{"formula": "TaNbRu2", "sg": "P4/mmm", "xc": "PET-MAD-S 1.6 (machine-learned potential)", "remark": "doubtful: it relaxed to a cell whose proportions differ from the given one's by over 8%", "elastic constant C44 [GPa]": 69.23}
{"formula": "In4GaAsSb4", "sg": "R-3m", "xc": "PET-OMat-S (machine-learned potential)", "elastic constant C44 [GPa]": 25.86, "Poisson's ratio (Hill average)": 0.365, "longitudinal speed of sound in a polycrystal [km/s]": 3.162, "transverse speed of sound in a polycrystal [km/s]": 1.456, "elastic Debye temperature [K]": 163.0}
{"formula": "Zn4Ga2O7", "sg": "P63/mmc", "xc": "MACE-MPA-0 (machine-learned potential)", "elastic constant C44 [GPa]": 46.26, "Poisson's ratio (Hill average)": 0.359, "longitudinal speed of sound in a polycrystal [km/s]": 6.095, "transverse speed of sound in a polycrystal [km/s]": 2.857, "elastic Debye temperature [K]": 421.4}
{"formula": "PbCdSeTe", "sg": "R3m", "xc": "PBEsol", "elastic constant C44 [GPa]": 27.61, "Poisson's ratio (Hill average)": 0.318, "longitudinal speed of sound in a polycrystal [km/s]": 3.293, "transverse speed of sound in a polycrystal [km/s]": 1.700, "elastic Debye temperature [K]": 185.4}